crystal & space group & system & functional & remark & result \\
\hline
Ag diffusion in bulk bcc Mo & - & - & GGA-PBEsol & the same calculation in r2SCAN missed its lab check & energy of substitutional Ag relative to the lowest-energy Ag configuration there 0.00 eV; excess energy of the Ag_Mo–V_Mo defect complex over the most favorable Ag state there 2.50 eV \\
initially clean α-Al$_2$O$_3$(1$\bar{1}$02) surface after adsorption of 12.3 HF molecules per nm² & - & reaction HF(g) → HF(surface, split or whole), 1.22 nm² surface cell & r2SCAN+rVV10 & not checked against measurements; a rebuilt layer, which a real surface needn't reach & mean energy change of the reaction on going from zero to this coverage -1.79 eV; mean energy change of the reaction on going from 8.2 nm⁻² to this coverage -0.88 eV \\
an O vacancy in amorphous In-Nb oxide (In:Nb = 5:1) & - & - & HSE06 & a learned potential made the glass; not checked against measurements; the RPA puts such levels lower in energy; single trapped electrons weren't searched, and may be lower in hybrids; at some sites another trap is over 1 eV lower & standard deviation over sites of the +2/0 transition level, both charges at one site 0.30 eV \\
the reaction H2O* → OH* + H* on Ru(0001) precovered with 2.0 CH2CHCHCH2 per nm² & - & 1.02 nm² cell & harmonic transition-state theory on rev-vdW-DF2 & this method missed its lab check on clean surfaces' barriers; any barrier to entering the layer is left out & base-10 logarithm of the reaction probability per incident gas molecule at 300 °C, if not blocked by the layer -3.1 \\
zinc-blende gallium phosphide & - & C at an interstitial site, charge state +1, 1 unpaired electron & HSE06 & from a small supercell, whose images affect the defect strongly & minimum principal value of the onsite force-constant tensor Φ$_{ii}$ of the carbon atom 3.6 eV/Å²; on-site force constant of C along the intermediate principal axis 23.1 eV/Å²; C self-force constant along the stiffest principal axis 31.3 eV/Å² \\
amorphous Ga-Zn oxide (Ga:Zn = 2:1) & - & O atom (bonded to 2 Ga and 1 Zn; 3.98 Å from the defect) at an O vacancy holding two H (charge 0; as two H on metals; the missing O was bonded to 2 Ga and 1 Zn; nearest metals Ga at 1.7 Å, Zn at 1.8 Å, Ga at 2.1 Å, Ga at 3.0 Å and Ga at 3.3 Å) & r²SCAN & not checked against measurements; a learned potential made the glass; with the core hole its sign may differ & initial-state chemical shift of the O 1s binding energy from its mean in the defect-free film -0.37 eV; O 1s binding energy shift in the initial-state approximation, relative to the same atom without the defect -0.03 eV \\
cubic yttrium oxide & - & substitutional Hf on the Y site, at the Y site with 6 O neighbors (average distance 2.28 Å), spin moment 1 μB in the 0 charge state and 0 μB in the -1 charge state, with the -1 charge state in a metastable structure & r²SCAN & one charge would lose its carrier to a band; the host itself traps this carrier about as well; this method missed its lab check & (0/-) charge transition level above the VBM 4.84 eV; (0/-) charge transition level below the CBM -0.17 eV \\
orthorhombic zirconium disilicide & Cmcm, #63 & free-standing (110) nanofilm (thickness 0.48 nm), atomic layers: 8, termination: Si on both faces, as-cut spacing to next Si layer: 0.37 Å & RPBE on rescaled r2SCAN geometries & this method missed its lab check on elements' work functions; partly reconstructed from the ideal cut & work function 4.53 eV \\
CoSi2 & Fm-3m & cleavage through a sheet of Al on Co sites in the (111) plane, fluorite-type structure, 2.05 Al per nm² or 1 per 4 primitive cells of the plane, neutral cell, cut between atomic planes 1.53 Å apart, with Si outermost on both sides & RPBE on rescaled r2SCAN geometries & not checked against measurements & change in relaxed work of separation per Al atom (bulk-to-surface segregation energy, negative if embrittling) -1.03 eV; relative change in relaxed W$_{sep}$ vs. the pure crystal -12.5 %; relaxed work of separation W$_{sep}$ (both surfaces combined) 2.30 J m-2 \\
non-crystalline Ti$_{48}$Al$_{12}$O$_{40}$ & - & melt-quench model, fixed atomic positions & PBEsol + Kubo-Greenwood & the same calculation in r2SCAN missed its lab check on glasses; the true value may be far higher, owing to localization; a learned potential made the glass & residual resistivity 297 uOhm cm \\
amorphous 10:1:1 indium-gallium-zinc oxide & - & O atom (bonded to 3 In and 1 Zn; 3.83 Å from the defect) at interstitial H (charge +1; as a hydroxyl; nearest metals In at 2.6 Å, Ga at 2.7 Å, In at 2.7 Å, In at 3.3 Å and In at 3.4 Å) & r²SCAN & such values missed their lab check; a learned potential made the glass; includes a lasting rearrangement of the glass & oxygen-17 quadrupolar coupling C_Q 2.43 MHz; electric-field-gradient (EFG) asymmetry η 0.29 \\
gas-phase dissociative electron attachment e⁻ + Te(NH2)(NHtBu) → Te(NH2) + NHtBu⁻ & - & - & CCSD(T)//ωB97X-D3(BJ) & not checked against measurements & thermochemical threshold at 0 K 1.39 eV \\
Si(100)-(2×1), with one Cl on each dimer atom & - & etch step (*Si)2(*SiCl)SiCl + HCl(g) → (*Si)(*SiCl)SiCl2 + *SiH (HCl breaking the Si-Si back bond; doped with As; As in place of a subsurface Si, two bonds from the site), 1.18 nm² cell & r2SCAN+rVV10 & a state is metallic, and so sensitive to the k-mesh & ZPE(adsorbed reactant state) − ZPE(separated reactants) 0.01 eV \\
V_O near the Al$_2$O$_3$/Si(001) interface & - & 6.7 Å inside the a-Al$_2$O$_3$ layer, measured from interface 2 at the lower Si (001) face, site with 3 Al neighbours & HSE06 & one site in one model & net spin polarization N↑ − N↓ in charge state +1 1 μB; R$_{min}$(Al-Al) across the vacancy (charge +1) 2.97 Å; Hirshfeld spin on the main spin-bearing atom, Al, q = +1 0.39 μB \\
bare Pd(111) & - & O atom (bonded to H and C; donating an H bond to O) of intact adsorbed hexafluoroacetylacetone (enol), coverage 0.95 per nm² & RPBE ΔSCF on r2SCAN+rVV10 geometries & not checked against measurements & core-level O 1s binding-energy shift (relative to O bonded to H and C in gaseous Hhfac, after adding the adsorbate-free surface's work function) -3.00 eV \\
zinc-blende GaSb & F-43m & Si on Sb's site, charge -1, atom: Sb with 4 Ga at 2.65 to 2.69 Å, 4.3 Å from the defect & HSE06 ΔSCF on r2SCAN geometries & such values missed their lab check, which had only other elements; one k-point can split like atoms by about 0.3 eV & binding-energy shift of the Sb 3d photoemission peak from its position in the defect-free material -0.23 eV \\
charge-compensated Nd-doped tetragonal ZrO$_2$ (P42/nmc) with Nd on 6.25% of cation sites and vacancies on 1.56% of O sites & - & epitaxially strained to the (111) plane of the polar phase at -2% biaxial strain, in its own lowest-energy orientation, single Zr$_{30}$Nd$_2$O$_{63}$ SQS & GGA-PBEsol & not checked against measurements; the tetragonal cell is distorted, and is tetragonal only on average & ⟨ε$_∞$⟩ 5.51 \\
Ti on the Al site at the coincidence interface between RhAl(110) and O-terminated α-quartz SiO$_2$(0001) & - & areal solute density 1/1.25 nm⁻², commensurate 10:6 surface cells, θ = 0°, ε(SiO$_2$) = 0.9%, -1.1% & r²SCAN & not checked against measurements; an idealized interface, with no sites tried inside the SiO2; the partner has distorted; the conductor would break within itself first; the fracture surfaces are metastable; the bare oxygen-rich face may have a lower form & substitutional-solute segregation energy to the RhAl fracture surface from bulk RhAl (negative for favorable segregation) -0.34 eV \\
aqueous cleavage of the Si-C bond of Si(OH)-CH2 at a corner of the cage Si4(CH2)6, whose other corners bear H (a cluster model of SiC) by water & - & 3 further explicit waters, in pure water, a second alternative to the lowest path found, direct path with no adduct & LC-ωPBE-D3(BJ)/SMD//B3LYP-D4 & this method missed its lab check & Gibbs free energy of activation ΔG‡ at 25 °C for the greatest climb from the reactants or any previously reached minimum 208.9 kJ mol⁻¹ \\
hydroxylated hexagonal (wurtzite) ZnO(10$\bar{1}$0) with terminal OH at 3.0, bridging OH at 3.0 and H$_2$O at 3.0 per nm² & - & Hf atom (in C6H18HfN3; bonded to 3 N, and to 2 O of the surface) of the adsorbed product of the step O-H* + Hf(NMe2)4 → O-Hf(NMe2)3* + HNMe2, 0.75 nm⁻² coverage & r2SCAN+rVV10 & the product may have lower forms & distance from Hf to its nearest bonded N neighbour 2.04 Å; Hf-N bond length (max) 2.07 Å; smallest r(Hf–O) to a substrate atom 2.11 Å; distance from Hf to the farthest surface O atom bonded to it 2.18 Å; vertical distance above the highest heavy atom of the adsorbate-free surface 1.6 Å \\
CH3N(CH3)CH2C(CH3)O adsorbed on Al/Cu-terminated η2-CuAl(001) (axes b < c < a) & - & - & rev-vdW-DF2 & - & zero-point energy change on adsorption (ΔZPE) 0.07 eV; net adsorbate charge (Bader partitioning of the electron density) -1.58 e; ΔWF on adsorption, 1.23 nm² per adsorbate -0.48 eV; highest-frequency harmonic mode of the adsorbate 3051 1/cm \\
clean Al(111) surface & - & C atom (bonded to 3 H and N; one of 6 alike) of intact adsorbed ZrCp(NMe2)3, 0.91 nm⁻² coverage & RPBE ΔSCF on r2SCAN+rVV10 geometries & not checked against measurements; partly dissociated, with a bond stretched by over 18%; the hole is probably overscreened in this small cell & C 1s XPS chemical shift vs. C bonded to 3 H and N in gas-phase CpZr[N(CH3)2]3 (adsorbate-free surface work function added) -1.05 eV \\
Al_ad on free-standing puckered single-layer SnSe & - & - & r2SCAN+rVV10 & - & charge state with the lowest formation energy at midgap E$_F$ 1 e \\
amorphous 2:1:3 indium-gallium-zinc oxide & - & O atom (bonded to 3 In; to 3 In and 1 Zn without the defect; 2.45 Å from the defect) at an O vacancy (charge +2; the missing O was bonded to 3 In and 1 Zn; nearest metals In at 2.1 Å, In at 2.4 Å, In at 2.7 Å, Zn at 2.8 Å and Zn at 3.4 Å) & r²SCAN & not checked against measurements; a learned potential made the glass; includes a lasting rearrangement of the glass; without the cell's charged background, about 0.2 eV higher per unit of positive charge; with the core hole its sign may differ & initial-state chemical shift of the O 1s binding energy from its mean in the defect-free film -0.33 eV; O 1s binding energy shift in the initial-state approximation, relative to the same atom without the defect -0.05 eV \\
Mo(PF$_3$) adsorbed on tetragonal MoSi$_2$(110) with mixed Mo/Si termination & - & - & r2SCAN+rVV10//rev-vdW-DF2 & the same calculation in rev-vdW-DF2 missed its lab check; a ligand is bound by another atom than usual & E$_f$ (vs. Mo(s), HF(g), PH$_3$(g), H$_2$(g)) -1.48 eV \\
otherwise H-covered InN(0001) & - & reaction H2O(g) + C2H5* → OH* + C2H6(g) (exchange with a surface group; the molecule's H atom bonds to the surface group's C atom, and the rest of the molecule stays on the surface) at a surface In atom, H on three top atoms in four, a neighbouring In bears H, 1.30 nm² cell & transition-state theory on HSE06-D3(BJ)//r2SCAN+rVV10 & not checked against measurements & common logarithm of the barrier-crossing frequency per free site, in s⁻¹, from the gas at 1 Torr and 400 °C 3.8; common logarithm of the barrier-crossing frequency per free site, in s⁻¹, from the gas at 1 Torr and 550 °C 3.6; common logarithm of the barrier-crossing frequency per free site, in s⁻¹, from the gas at 1 Torr and 700 °C 3.5; base-10 logarithm of the rate constant (s⁻¹) at 400 °C, with the adsorbed state as the initial state 6.3; base-10 logarithm of the rate constant (s⁻¹) at 550 °C, with the adsorbed state as the initial state 7.4; base-10 logarithm of the rate constant (s⁻¹) at 700 °C, with the adsorbed state as the initial state 8.2 \\
initially clean InP(110) after adsorption of 12.2 I atoms per nm² & - & removal of one surface atom as PI3(g), 1.47 nm² surface cell & RPBE//r2SCAN+rVV10 & not checked against measurements; a lower structure may exist; a rebuilt layer, which a real surface needn't reach; an upper bound & E$_{removal}$ (easiest site found, any ligands from the surface) -0.43 eV \\
baddeleyite-type hafnium oxide & - & substitutional F on the O site neighboring substitutional Y on the Hf site, charge -1, spin 1/2, on the O site with 3 Hf at a mean 2.08 Å, about C1 symmetry, nucleus: Hf with 7 O at 2.04 to 2.26 Å, 5.65 Å from the atom with the most spin & HSE06 & hardly checked against measurements for such a metal; the orbital term is left out, and may be large; the isotropic part lacks core polarization & hafnium-177 hyperfine interaction tensor eigenvalue closest to zero 16.9 MHz; ¹⁷⁷Hf principal hyperfine coupling constant (middle by magnitude) 18.0 MHz; ¹⁷⁷Hf HFC principal value A$_{ii}$ (greatest in magnitude) 18.4 MHz \\
4H-SiC & P63mc & interstitial Ag, 4H polytype, charge +1 & r²SCAN & such values missed their lab check & ΔE$_B$(C 1s) relative to the perfect crystal (initial state, mean of 3 atoms 2.1 Å from the defect centre) 0.99 eV; ΔE$_B$(C 1s) relative to the perfect crystal (initial state, mean of 3 atoms 2.5 Å from the defect centre) 0.73 eV; ΔE$_B$(C 1s) relative to the perfect crystal (initial state, mean of 3 atoms 3.7 Å from the defect centre) 0.41 eV \\
α-cristobalite SiO$_2$(101) slab bearing 4.9 single silanols (≡Si-OH) per square nanometer of surface & - & band of the Hf-O stretch of O bonded to Hf and Zn (mixed with the motion of the slab's own bonds; one mode per cell) at the reacting site after the step Zn-O-H* + Hf(NMe2)4 → Zn-O-Hf(NMe2)3* + HNMe2 (earlier: ZnMe2 binds at O-H and loses Me as CH4, then H2O replaces the grafted group's Me with OH, releasing CH4), cell area 1.6 nm² & r2SCAN+rVV10 & such values missed their lab check in r2SCAN+rVV10; the product may have lower forms; less sure, as it couples to atoms that were held & harm. freq. 739 1/cm; vibrational wavenumber in the harmonic approximation with hydrogen exchanged for deuterium 740 1/cm \\
gaseous trifluoroacetic acid (CF3COOH) & - & C atom (bonded to 2 O and C), free molecule & all-electron r2SCAN ΔSCF on r2SCAN+rVV10 geometries & - & ΔE$_B$(C 1s) relative to C bound to 4 H in CH$_4$(g) 5.46 eV \\
wurtzite aluminum nitride & - & substitutional Ca on the Al site neighboring a N-site vacancy, charge -1, spin 1/2, about C1 symmetry, nucleus: N with 4 Al at 1.91 to 1.92 Å and 1 Ca at 2.95 Å, 1.92 Å from the atom with the most spin & DD-PBE0 on HSE06 geometries & - & isotropic part of the nitrogen-14 hyperfine tensor 24.4 MHz; axial part b of the ¹⁴N hyperfine interaction (A∥ = a$_{iso}$ + 2b) 2.07 MHz; C$_Q$(¹⁴N) 0.14 MHz; spin density integrated over the atom's Voronoi cell 0.049 electrons \\